Simulation summary

| formula | system | method | remark | log₁₀ of the net reaction rate per surface site (s⁻¹) at 250 °C, side reactions ignored | log₁₀ of the net reaction rate per surface site (s⁻¹) at 400 °C, side reactions ignored | log₁₀ of the net reaction rate per surface site (s⁻¹) at 550 °C, side reactions ignored |
|---|---|---|---|---|---|---|
| amorphous HfO₂ with 6.7×10¹⁴ OH/cm² | reaction [C6H6N]* + MoO2Cl2 → Cl* + [C6H6N]MoO2Cl at a full inhibitor layer of aniline (bound by aniline + OH* → C6H6N* + H2O; 4.2 per nm²), 10 Pa gas pressure, 1.19 nm² cell | transition-state theory on HSE06-D3(BJ)//r2SCAN+rVV10 | not checked against measurements; an unconfirmed saddle; in the adsorbed product the ligand only bridges to the surface; one patch of a glass that a learned potential made; with estimated vibrations | -4.5 | -4.0 | -3.6 |